{"compound": "gaseous Ge(OH)(dmap)", "system": "name: (1-dimethylamino-2-propoxo)(hydroxo)germanium", "method": "G0W0@ωB97X-D3(BJ)//ωB97X-D3(BJ)", "remark": "not checked against measurements", "binding energy of occupied level 23 (counted from the highest, with levels of like energy grouped) [eV]": 30.2}
{"compound": "hafnium zirconate", "space_group": "Pc", "system": "C_O–Ga_Hf complex, polar orthorhombic phase, Hf and Zr in alternate (001) planes, charge +3, at a 3-fold site of O, C1 symmetry, local vibrational mode: the highest of 4", "method": "PBEsol at r²SCAN's lattice", "remark": "its lab check passed, but had no case like this; the structure may be metastable in r2SCAN", "harmonic wavenumber [cm-1]": 1099}
{"compound": "pristine (-111) facet of m-HfO2", "system": "Cl atom (in Cl3Ti; bonded to Ti) of the adsorbed product of the step TiCl3* → TiCl2* + Cl* (earlier: TiCl4 dissociates at its bond to Cl), coverage 0.76 per nm²", "method": "HSE06 ΔSCF on r²SCAN+rVV10 geometries", "remark": "its lab check passed, but had no case like this; the product may have lower forms", "core-level Cl 2p3/2 binding energy (from the vacuum level of the adsorbate-free surface, calibrated to one measured line) [eV]": 204.08}
{"compound": "a-InGaZnO4", "system": "O atom (bonded to 2 In and 2 Zn; 3.64 Å from the defect) at an O vacancy (charge +2; the missing O was bonded to 3 In; nearest metals In at 2.1 Å, In at 2.2 Å, In at 2.4 Å, Ga at 3.2 Å and In at 3.3 Å)", "method": "HSE06 on r²SCAN geometries", "remark": "such values missed their lab check; a learned potential made the glass", "quadrupole coupling C_Q of ¹⁷O [MHz]": -2.27}
{"compound": "amorphous indium-gallium oxide (3:1 In:Ga)", "system": "In atom (bonded to 6 O at 2.19 to 2.37 Å), defect-free, quenched sample 6", "method": "r2SCAN meta-GGA", "remark": "such values missed their lab check, which had only other elements; a learned potential made the glass", "quadrupole coupling C_Q of ¹¹⁵In [MHz]": 171, "field-gradient asymmetry η": 0.69}
{"compound": "dissociation of adsorbed COH into adsorbed CO and H on the Hf/N-terminated HfN(100) surface", "method": "harmonic transition-state theory on RPBE//rev-vdW-DF2", "log10 of the forward rate constant in s⁻¹ (200 °C)": 4.8, "log10 of the forward rate constant in s⁻¹ (300 °C)": 6.2, "log10 of the forward rate constant in s⁻¹ (400 °C)": 7.1, "log10 of the backward rate constant in s⁻¹ (300 °C, per site at unit coverages)": -12.6}
{"compound": "zinc monoxide", "system": "Li_Zn–Si_Zn complex, charge +1, Cs symmetry, local vibrational mode: the 4th highest of 8 found about its light atoms, mostly of atoms other than the defect's Si and Li", "method": "r2SCAN meta-GGA", "remark": "further local modes may be missing", "share of the mode's kinetic energy (on an O 1.67 Å from the defect's Si, the higher in share of 2 such)": 0.30, "share of the mode's kinetic energy (on an O 1.67 Å from the defect's Si, the lower in share of 2 such)": 0.29, "share of the mode's kinetic energy (on an O 1.66 Å from the defect's Si)": 0.23, "share of the mode's kinetic energy (on an O 1.64 Å from the defect's Si)": 0.14, "share of the mode's kinetic energy (on the defect's Si)": 0.02}
{"compound": "TiB2", "space_group": "P6/mmm", "system": "Ir on Ti's site", "method": "PBEsol on r²SCAN geometries", "remark": "not checked against measurements; may not be converged with the cell's size", "solution energy (against bulk Ir and bulk Ti) [eV]": 5.12}
{"compound": "amorphous 10:1:1 indium-gallium-zinc oxide", "system": "O atom (bonded to 2 In and 1 Zn; 3.60 Å from the defect) at an O vacancy holding one H (charge +1; as H on metal; the missing O was bonded to 2 In and 1 Ga; nearest metals In at 1.8 Å, In at 2.2 Å, Ga at 2.8 Å, In at 3.2 Å and In at 3.6 Å)", "method": "r2SCAN meta-GGA", "remark": "such values missed their lab check; a learned potential made the glass", "quadrupole coupling C_Q of ¹⁷O [MHz]": 4.25, "field-gradient asymmetry η": 0.14}
{"compound": "Cl atom loss from gaseous WClBr4 to form WBr4", "method": "CCSD(T)//ωB97X-D3(BJ)", "remark": "not checked against measurements; some of this molecule's thresholds have a large triples correction", "bond dissociation energy at 0 K [eV]": 2.63}
{"compound": "the gas-phase protolysis Ir(acac)(CO)2 + (CH3)3CNH2 → Ir((CH3)3CNH)(CO)2 + Hacac", "system": "Hacac: acetylacetone (enol), acac: acetylacetonate", "method": "ωB97X-D3(BJ)", "reaction entropy at 298 K and 1 bar [J/(mol K)]": 22.0, "zero-point contribution to the reaction enthalpy [kJ/mol]": -2.6}
{"compound": "gallium mononitride", "space_group": "P63mc", "system": "H interstitial at a threading edge dislocation, Burgers vector 1/3⟨11-20⟩, line along [0001], glide plane (1-100), core structure: 8 ring, one defect per 10.4 Å of line", "method": "dielectric-dependent r²SCAN hybrid on r²SCAN geometries", "remark": "the same calculation in r2SCAN missed its lab check in Si; the clean core has a lower form, which was corrected for; the core shifts or is rebuilt, so it depends on the defects' spacing", "binding energy to the dislocation (positive if they attract, charge +1) [eV]": 2.59}